Simulation summary

| Formula | Symmetry | Theory | Result |
|---|---|---|---|
| Ce1 I6 K2 | R3̄ | r2SCAN+rVV10 | number of 3p electrons per potassium atom in filled states 6.0; occupied K 3p band center relative to the valence band maximum -12.72 eV; number of 5d electrons per cerium atom in filled states 2.1; number of 4f electrons per cerium atom in filled states 1.1; occupied Ce 4f band center relative to the valence band maximum -0.44 eV; number of 5p electrons per iodine atom in filled states 5.3 |
| In1 Pd4 Ta1 | C2/m | r2SCAN | number of 5p electrons per indium atom in filled states 2.2; EF-referenced center of mass of the occupied In 5p partial DOS -3.56 eV |
| La3Ge3Br2 | C2/m | r2SCAN+rVV10 | number of 5d electrons per lanthanum atom in filled states 2.0; EF-referenced center of mass of the occupied La 5d partial DOS -3.00 eV; number of 4f electrons per lanthanum atom in filled states 0.2; EF-referenced center of mass of the occupied La 4f partial DOS -2.36 eV; number of 4s electrons per germanium atom in filled states 1.3; EF-referenced center of mass of the occupied Ge 4s partial DOS -8.58 eV |
| Ag1 Au8 Ga2 | C2/m | r2SCAN | number of 4d electrons per silver atom in filled states 9.9; EF-referenced center of mass of the occupied Ag 4d partial DOS -4.51 eV; number of 5d electrons per gold atom in filled states 9.7; EF-referenced center of mass of the occupied Au 5d partial DOS -4.71 eV; number of 4s electrons per gallium atom in filled states 1.4; EF-referenced center of mass of the occupied Ga 4s partial DOS -6.86 eV |
| S1 Sc1 Te1 | Cmcm | r2SCAN+rVV10 | number of 3d electrons per scandium atom in filled states 1.7; number of 5s electrons per tellurium atom in filled states 1.8; EF-referenced center of mass of the occupied Te 5s partial DOS -11.71 eV; number of 5p electrons per tellurium atom in filled states 4.3; EF-referenced center of mass of the occupied Te 5p partial DOS -3.28 eV; number of 3p electrons per sulfur atom in filled states 4.8 |
| Mn1 Pd1 Rh2 S8 | P2/m | r2SCAN | number of 3d electrons per manganese atom in filled states 5.3; EF-referenced center of mass of the occupied Mn 3d partial DOS -3.47 eV; number of 4d electrons per palladium atom in filled states 9.0; EF-referenced center of mass of the occupied Pd 4d partial DOS -3.34 eV; number of 4d electrons per rhodium atom in filled states 8.0; EF-referenced center of mass of the occupied Rh 4d partial DOS -3.37 eV |
| Ag2 Cl6 Hg1 K2 | C2/m | r2SCAN+rVV10 | number of 3p electrons per potassium atom in filled states 6.0; occupied K 3p band center relative to the valence band maximum -12.32 eV; number of 4d electrons per silver atom in filled states 9.9; occupied Ag 4d band center relative to the valence band maximum -1.75 eV; number of 5d electrons per mercury atom in filled states 9.9; occupied Hg 5d band center relative to the valence band maximum -6.05 eV |
| As4 Sn2 Sr3 | C2/c | r2SCAN+rVV10 | number of 5s electrons per tin atom in filled states 1.3; occupied Sn 5s band center relative to the valence band maximum -8.00 eV; number of 5p electrons per tin atom in filled states 2.5; number of 4s electrons per arsenic atom in filled states 1.7; occupied As 4s band center relative to the valence band maximum -10.15 eV; number of 4p electrons per arsenic atom in filled states 4.3 |
| K2VSe2S | P-1 | r2SCAN+rVV10 | number of 3p electrons per potassium atom in filled states 6.0; occupied K 3p band center relative to the valence band maximum -13.84 eV; number of 3d electrons per vanadium atom in filled states 3.8; occupied V 3d band center relative to the valence band maximum -2.39 eV; number of 4p electrons per selenium atom in filled states 4.9; occupied Se 4p band center relative to the valence band maximum -2.16 eV |
| Co2 Ga5 Zr4 | P2/m | r2SCAN | number of 4d electrons per zirconium atom in filled states 3.1; EF-referenced center of mass of the occupied Zr 4d partial DOS -2.17 eV; number of 3d electrons per cobalt atom in filled states 7.8; EF-referenced center of mass of the occupied Co 3d partial DOS -2.14 eV; number of 4s electrons per gallium atom in filled states 1.1; EF-referenced center of mass of the occupied Ga 4s partial DOS -6.57 eV |
| ZnSnP14 | Pnma | r2SCAN | number of 3d electrons per zinc atom in filled states 10; occupied Zn 3d band center relative to the valence band maximum -6.98 eV; number of 5s electrons per tin atom in filled states 1.8; occupied Sn 5s band center relative to the valence band maximum -5.44 eV; number of 5p electrons per tin atom in filled states 1.9; occupied Sn 5p band center relative to the valence band maximum -2.94 eV |
| CsTlNpSe3 | P21/m | r2SCAN+rVV10 | number of 5f electrons per neptunium atom in filled states 3.9; occupied Np 5f band center relative to the valence band maximum -0.89 eV; number of 4p electrons per selenium atom in filled states 4.6; occupied Se 4p band center relative to the valence band maximum -1.76 eV |
| Zr5Pt3 | P63/mcm | r2SCAN | number of 4d electrons per zirconium atom in filled states 3.0; EF-referenced center of mass of the occupied Zr 4d partial DOS -2.16 eV; number of 5d electrons per platinum atom in filled states 8.8; EF-referenced center of mass of the occupied Pt 5d partial DOS -4.09 eV |
| N2 Se1 Zr2 | Immm | r2SCAN | number of 4d electrons per zirconium atom in filled states 2.1; occupied Zr 4d band center relative to the valence band maximum -3.24 eV; number of 2p electrons per nitrogen atom in filled states 4.1; occupied N 2p band center relative to the valence band maximum -2.79 eV; number of 4p electrons per selenium atom in filled states 4.8; occupied Se 4p band center relative to the valence band maximum -1.97 eV |
| Ca₃PCl₃ perovskite | - | r2SCAN+rVV10 | number of 3p electrons per phosphorus atom in filled states 5.1; occupied P 3p band center relative to the valence band maximum -0.90 eV; number of 3p electrons per chlorine atom in filled states 5.8; occupied Cl 3p band center relative to the valence band maximum -4.35 eV |
| Ag4 Cd1 Ge2 S7 | Cc | r2SCAN | number of 4d electrons per silver atom in filled states 9.8; occupied Ag 4d band center relative to the valence band maximum -2.95 eV; number of 4d electrons per cadmium atom in filled states 10; occupied Cd 4d band center relative to the valence band maximum -8.39 eV; number of 4s electrons per germanium atom in filled states 1.2; occupied Ge 4s band center relative to the valence band maximum -10.49 eV |
| Hf2 Mo1 Zn1 | P4/mmm | r2SCAN | number of 5d electrons per hafnium atom in filled states 3.2; EF-referenced center of mass of the occupied Hf 5d partial DOS -1.78 eV; number of 4d electrons per molybdenum atom in filled states 5.5; EF-referenced center of mass of the occupied Mo 4d partial DOS -1.60 eV; number of 3d electrons per zinc atom in filled states 9.9; EF-referenced center of mass of the occupied Zn 3d partial DOS -7.18 eV |
| Br9 K3 Li1 Mn2 | P3̄m1 | r2SCAN+U+rVV10 | number of 3p electrons per potassium atom in filled states 6.0; EF-referenced center of mass of the occupied K 3p partial DOS -12.85 eV; number of 3d electrons per manganese atom in filled states 5.2; EF-referenced center of mass of the occupied Mn 3d partial DOS -3.90 eV; number of 4p electrons per bromine atom in filled states 5.6; EF-referenced center of mass of the occupied Br 4p partial DOS -1.99 eV |
| Ge1 Ni2 Sr2 | C2/c | r2SCAN | number of 3d electrons per nickel atom in filled states 9.0; EF-referenced center of mass of the occupied Ni 3d partial DOS -1.56 eV; number of 4s electrons per germanium atom in filled states 1.7; EF-referenced center of mass of the occupied Ge 4s partial DOS -8.79 eV; number of 4p electrons per germanium atom in filled states 3.7; EF-referenced center of mass of the occupied Ge 4p partial DOS -2.82 eV |
| C₃₂H₂₄N₂O₈Rh₂ | C2/m | r2SCAN+rVV10 | number of 2p electrons per carbon atom in filled states 2.6; occupied C 2p band center relative to the valence band maximum -5.66 eV; number of 2p electrons per oxygen atom in filled states 4.6; occupied O 2p band center relative to the valence band maximum -5.18 eV |
| Rh1 Te1 Y2 | R3m | r2SCAN+rVV10 | number of 5p electrons per tellurium atom in filled states 4.6; EF-referenced center of mass of the occupied Te 5p partial DOS -3.33 eV |
| C8H4KNO2 | P21/c | r2SCAN+rVV10 | number of 3p electrons per potassium atom in filled states 6.0; occupied K 3p band center relative to the valence band maximum -11.27 eV; number of 2p electrons per carbon atom in filled states 2.6; occupied C 2p band center relative to the valence band maximum -4.63 eV; number of 2p electrons per oxygen atom in filled states 4.7; occupied O 2p band center relative to the valence band maximum -2.87 eV |
| Cr1 Cu1 S4 Ti1 | Pnma | r2SCAN | number of 3p electrons per sulfur atom in filled states 4.7; occupied S 3p band center relative to the valence band maximum -3.55 eV |
| Y4PtSn8 | Pmm2 | r2SCAN | number of 4d electrons per yttrium atom in filled states 2.2; EF-referenced center of mass of the occupied Y 4d partial DOS -2.19 eV; number of 5d electrons per platinum atom in filled states 9.1; EF-referenced center of mass of the occupied Pt 5d partial DOS -3.82 eV; number of 5s electrons per tin atom in filled states 1.4; EF-referenced center of mass of the occupied Sn 5s partial DOS -7.41 eV |